orthorhombic Lu$_{3}$Ru (#62) (r2SCAN-relaxed structure, c < a < b) was studied in r2SCAN, where its ballistic conductance per unit area across the (001) plane equals 0.189 ×10¹⁵ S/m², its ballistic conductance per unit area across the (100) plane equals 0.164 ×10¹⁵ S/m², its ballistic conductance per unit area across the (010) plane equals 0.246 ×10¹⁵ S/m², its ballistic conductance per unit area across the (110) plane equals 0.197 ×10¹⁵ S/m², its ballistic conductance per unit area across the (101) plane equals 0.182 ×10¹⁵ S/m² and its ballistic conductance per unit area across the (011) plane equals 0.203 ×10¹⁵ S/m². tetragonal Pd$_{3}$As (#82) (r2SCAN-relaxed structure) was studied in r2SCAN, where its ballistic conductance per unit area across the (001) plane equals 0.393 ×10¹⁵ S/m², its ballistic conductance per unit area across the (100) plane equals 0.249 ×10¹⁵ S/m², its ballistic conductance per unit area across the (110) plane equals 0.253 ×10¹⁵ S/m², its ballistic conductance per unit area across the (101) plane equals 0.373 ×10¹⁵ S/m² and its ballistic conductance per unit area across the (111) plane equals 0.360 ×10¹⁵ S/m².